Computed values

[DFT-r2SCAN] rutile TiO2 [P4_2/mnm], zirconium at the titanium position (Zr_Ti), charge 0, atom: Ti with 6 O at 1.92 to 1.99 Å, 3.0 Å from the defect: Bader charge of Ti (ground state) = 2.33 e, change in the Bader charge of Ti (from the perfect crystal) = -0.01 e
[r2SCAN on r2SCAN+rVV10 geometries] clean (001)-oriented C54 TiSi2 surface, Ti atom (in Cl3Ti; bonded to 3 Cl, and to 2 Si and 2 Ti of the surface) of reacted TiCl4 (split into Cl3Ti (on Si and Ti) and Cl (on Ti)), adsorbed at a surface density of 0.64 × 10¹⁴ per cm² (remark: the thin slab distorts; the surface is metastable, as it has a lower form; other products may be lower): Bader charge of Ti (ground state) = 1.43 e, Bader charge of Ti (with the core hole, counting its charge) = 1.07 e, adsorbate's gain of Bader electrons with the core hole (which overstates the charge transfer) = 1.28
[r2SCAN on r2SCAN+rVV10 geometries] pristine TiN(100), surface Ti atom (bonded to 5 N, and to C of the adsorbate; 0.1 Å below the adsorbate-free surface's top heavy atom; one of 2 alike) beside intact adsorbed benzaldehyde, adsorbed at a surface density of 0.86 × 10¹⁴ per cm²: Bader charge of Ti (ground state) = 1.85 e, Bader charge of Ti (with the core hole, counting its charge) = 1.47 e, range of the initial-state Ti 2p3/2 shifts over the like atoms (highest less lowest) = 0.06 eV